Simulation summary

Task: estimate the hybrid DFT (HSE06) result for Al2 Ni1 Pt3 Y2 (P3m1).
Answer: calculated band gap E_g 0.00 eV

Task: estimate the rVV10 result for Pt3 S8 W1 (P-3m1).
Answer: N(E) within ~0.4 eV of E_F 0.194 states/eV per atom, G_VRH 31.73 GPa, E_VRH 78.83 GPa, second-order elastic constant C11 171.9 GPa, second-order elastic constant C12 51.40 GPa and second-order elastic constant C13 27.50 GPa

Task: estimate the PET-MAD-S 1.6 (machine-learned potential) result for Al4NP2Bi (P-4m2).
Answer: bulk elastic modulus 82 GPa

Q: What does DFT (PBEsol) give for Ta4NiIr7 (C2/m) (+2% biaxial strain in the (001) plane)?
A: The cell volume per atom is 15.1 Å³/atom.

Q: What does r2SCAN+rVV10 give for ZnReO3 (R-3)?
A: The calculated band gap E_g is 0.80 eV.

Q: What does OFR2 give for Ge2 Ni1 Y1 Zn1 (I-4m2) (remark: doubtful: it includes the strain energy of another functional's geometry)?
A: The heat of formation is -0.59 eV per atom.

Task: estimate the PET-OMat-S+D3(BJ) (machine-learned potential) result for 2H-WSe2 (P63/mmc) (+2.25% biaxial strain in the (0001) plane).
Answer: min. optical phonon freq. at Γ (imag. as negative) 21.41 cm⁻¹

Task: estimate the MACE-MPA-0 (machine-learned potential) result for Pd4Ni (I4/mmm) (-2% uniaxial strain along [110]).
Answer: min. optical phonon freq. at Γ (imag. as negative) 81.42 cm⁻¹